First-principles data

Task: estimate the DFT-HSE06 result for N_Te point defect in suspended monolayer 2H-WTe2 (remark: such values missed their lab check).
Answer: (+/0) defect level above the top of the valence band -0.15 eV, (+/0) defect level below the bottom of the conduction band 1.67 eV, Fermi-level position of the +1/0 charge-state transition, with the vacuum level as zero -5.14 eV, (0/-) defect level above the top of the valence band 0.63 eV, (0/-) defect level below the bottom of the conduction band 0.89 eV and Fermi-level position of the 0/-1 charge-state transition, with the vacuum level as zero -4.36 eV

Task: estimate the HISS result for a carbon interstitial in baddeleyite-type HfO2 (net spin 1 μB at charge +3 and 0 μB at charge +2, in a metastable form at charge +2) (remark: one charge is never the lowest (negative U); this method missed its lab check).
Answer: (3+/2+) defect level above the top of the valence band 3.01 eV and (3+/2+) defect level below the bottom of the conduction band 3.57 eV

Task: estimate the r2SCAN+rVV10 result for Ti_ads on free-standing monolayer puckered SnS (remark: the same atoms are lower as another defect; an unsure charge correction; such values missed their lab check).
Answer: (2+/+) defect level above the top of the valence band 0.58 eV, (2+/+) defect level below the bottom of the conduction band 1.29 eV and Fermi-level position of the +2/+1 charge-state transition, with the vacuum level as zero -4.37 eV

Task: estimate the HISS result for a carbon atom occupying a nitrogen lattice site in wurtzite AlN (space group P6_3mc) (net spin 0 μB at charge +5 and 1 μB at charge +4, in a metastable form at charge +4) (remark: it has rearranged away from the named sites; an unsure charge correction; this method missed its lab check).
Answer: (5+/4+) defect level above the top of the valence band 0.88 eV and (5+/4+) defect level below the bottom of the conduction band 5.74 eV

Task: estimate the DD-RSH-CAM result for a lithium interstitial in B-Nb2O5 (remark: a lower state may be missing; this method missed its lab check).
Answer: (+/0) defect level above the top of the valence band 4.49 eV and (+/0) defect level below the bottom of the conduction band 0.47 eV

Q: What does rev-vdW-DF2 give for Cr_Mo point defect in suspended monolayer 2H-MoTe2 (remark: its spin or shape changed in this method; such values missed their lab check)?
A: The (0/-) defect level above the top of the valence band is 1.08 eV, the (0/-) defect level below the bottom of the conduction band is 0.03 eV, the Fermi-level position of the 0/-1 charge-state transition, with the vacuum level as zero is -4.00 eV, the (-/2-) defect level above the top of the valence band is 1.79 eV, the (-/2-) defect level below the bottom of the conduction band is -0.69 eV and the Fermi-level position of the -1/-2 charge-state transition, with the vacuum level as zero is -3.29 eV.

Q: What does DFT-r2SCAN give for interstitial Sc in diamond cubic Si (space group Fd-3m) (net spin 0 μB at charge +3 and 1 μB at charge +2) (remark: one charge would lose its carrier to a band; this method missed its lab check)?
A: The (3+/2+) defect level above the top of the valence band is -0.10 eV and the (3+/2+) defect level below the bottom of the conduction band is 0.87 eV.

Q: What does G₀W₀@r2SCAN + r2SCAN relaxation energies give for an iridium atom occupying a zirconium lattice site in zircon (ZrSiO4) (remark: spin-orbit coupling matters here, and is left out; less sure for a partly filled d or f shell; the host's gap may be too narrow; not converged with the cell's size; not checked against measurements)?
A: The (2+/+) defect level above the top of the valence band is 0.76 eV, the (+/0) defect level above the top of the valence band is 2.12 eV, the (0/-) defect level above the top of the valence band is 2.90 eV and the (-/3-) defect level above the top of the valence band is 5.36 eV.

Q: What does DFT-HSE06 give for an yttrium atom occupying a cerium lattice site in ceria (CeO2) (space group Fm-3m) (remark: r2SCAN misplaces the host's 4f levels; the host's gap may be too narrow; not checked against measurements)?
A: The (3+/2+) defect level above the top of the valence band is 0.37 eV, the (3+/2+) defect level below the bottom of the conduction band is 3.26 eV, the (2+/+) defect level above the top of the valence band is 1.05 eV, the (2+/+) defect level below the bottom of the conduction band is 2.58 eV, the (+/-) defect level above the top of the valence band is 1.17 eV and the (+/-) defect level below the bottom of the conduction band is 2.46 eV.

Q: What does HSE06 + a hydrogenic model with r2SCAN's band mass give for C on Te's site in rhombohedral Sb2Te3 (space group R-3m) (on the 6c site with 3 Sb neighbours at a mean 3.00 Å) (remark: an unsure finite-size correction; spin-orbit coupling matters here, and is left out; this method missed its lab check)?
A: The (0/-) defect level above the top of the valence band is 0.00 eV, the (0/-) defect level below the bottom of the conduction band is 0.43 eV, the (-/2-) defect level above the top of the valence band is 0.00 eV and the (-/2-) defect level below the bottom of the conduction band is 0.43 eV.

Q: What does r2SCAN with HSE06 band edges give for a gold interstitial in cubic Y2O3 (space group Ia-3) (remark: a lower state may be missing; spin-orbit coupling matters here, and is left out; less sure for a partly filled d or f shell; the carriers may be the host's own; an unsure finite-size correction; a charge may not be stable; the host's gap may be too narrow)?
A: The (4+/3+) defect level above the top of the valence band is 0.30 eV and the (4+/3+) defect level below the bottom of the conduction band is 5.35 eV.

Q: What does rev-vdW-DF2 give for W-substitutional N in freestanding ML WSi2N4 (remark: such values missed their lab check)?
A: The (+/0) defect level above the top of the valence band is 0.00 eV, the (+/0) defect level below the bottom of the conduction band is 2.08 eV, the Fermi-level position of the +1/0 charge-state transition, with the vacuum level as zero is -5.35 eV, the (0/-) defect level above the top of the valence band is 0.96 eV, the (0/-) defect level below the bottom of the conduction band is 1.12 eV and the Fermi-level position of the 0/-1 charge-state transition, with the vacuum level as zero is -4.39 eV.

Task: estimate the HSE06 on r2SCAN geometries result for interstitial Al in amorphous HfSiO4 (mean over cells' lowest sites) (remark: not checked against measurements; a learned potential made the glass; a charge between them is left out, as it didn't stay on the guest).
Answer: (3+/+) defect level above the top of the valence band 4.17 eV

Task: estimate the G₀W₀@r2SCAN + r2SCAN relaxation energies result for Rh on Zn's site in wurtzite ZnO (space group P63mc) (remark: less sure for a partly filled d or f shell; a charge may not be stable; an unsure finite-size correction; the host's gap may be too narrow; a doubtful quasiparticle; not converged with the cell's size; not checked against measurements).
Answer: (3+/2+) defect level above the top of the valence band 0.22 eV

Task: estimate the DFT-HSE06 result for Ru on Pb's site in tetragonal PbTiO3 (space group P4mm) (remark: less sure for a partly filled d or f shell; the host's gap is unsure).
Answer: (-/2-) defect level above the top of the valence band 2.34 eV and (-/2-) defect level below the bottom of the conduction band 0.81 eV

Task: estimate the rev-vdW-DF2 result for H_ads on free-standing monolayer puckered SnSe (remark: one charge is never the lowest in HSE06 (negative U); such values missed their lab check).
Answer: (+/0) defect level above the top of the valence band 0.35 eV, (+/0) defect level below the bottom of the conduction band 0.67 eV, Fermi-level position of the +1/0 charge-state transition, with the vacuum level as zero -4.19 eV, (0/-) defect level above the top of the valence band 0.63 eV, (0/-) defect level below the bottom of the conduction band 0.39 eV and Fermi-level position of the 0/-1 charge-state transition, with the vacuum level as zero -3.91 eV